| Compound | Case | Method | Remark | log10 of the uptake rate ratio of Co(0001) to SiOCH at 250 °C | log10 of the uptake rate ratio of Co(0001) to SiOCH at 350 °C |
|---|---|---|---|---|---|
| bare Co(0001) versus methylated amorphous SiO2 (a model of SiOCH), with 2.8 Si-CH3 and 1.4 OH per nm² | initial uptake of bis(ethylcyclopentadienyl)ruthenium with no inhibitor, precursor at 10 Pa | transition-state theory on optB88-vdW//r2SCAN+rVV10 (no better than guessing on published processes) | r2SCAN+rVV10 missed its lab check on sticking probabilities; first steps on ideal surfaces, not a film's selectivity; one patch of a glass that a learned potential made; the slab may have a lower form; this approach missed its lab check on selectivity; uptake on Co(0001) may be too high; uptake on SiOCH may be too high | 14.1 | 11.1 |